2H-aluminium nitride, S_N by DFT-HSE06 (remark: this method missed its lab check) => upper limit of the stable charge-state range 1 e, minimum stable charge state 0.00 e
tungsten silicide (WSi2) in #139, freestanding 1.28-nm-diameter nanowire oriented along the [001] direction, wire stoichiometry W25Si50, 75 atoms in the 1D unit cell, temperature 300 K, axial current flow by RPBE on rescaled r2SCAN geometries (remark: not checked against measurements) => conductance in the ballistic limit 9.73 G₀, ballistic conductance per unit cross-sectional area 0.573 ×10¹⁵ S/m², ballistic conductance per area normalized to the bulk value 4.02, (σ/τ)/(σ/τ)_bulk at equal constant τ 2.07
gas-phase electron-impact dissociative ionization TaOI + e⁻ → O⁺ + TaI + 2e⁻ by B2GP-PLYP-D3(BJ)//ωB97X-D3(BJ) (remark: not checked against measurements; a ground state's spin is unsure) => thermodynamic threshold energy at 0 K 22.21 eV
free pair of neutral helium and titanium atoms, lowest potential curve found, separated-atom asymptote set to zero by scalar-relativistic LDA (remark: not checked against measurements) => interaction energy at a separation of 0.6 Å 75.07 eV, interaction energy at a separation of 0.7 Å 46.91 eV, interaction energy at a separation of 0.8 Å 30.23 eV, interaction energy at a separation of 0.9 Å 19.50 eV, interaction energy at a separation of 1 Å 12.40 eV, interaction energy at a separation of 1.1 Å 7.728 eV